Simulation summary

1. HfTa2Zn3 (P4/mmm): DFT-PBEsol average DOS within approximately ±0.2 eV of the Fermi level 0.487 states/eV per atom
2. MnFe6Ge (P-6m2), +1.2% strain applied along the [11-20] axis: DFT-r2SCAN (remark: doubtful: the cells may differ in a second way, such as a distortion that only some of them made, so their differences needn't come from the stated change) average DOS within approximately ±0.2 eV of the Fermi level 0.580 states/eV per atom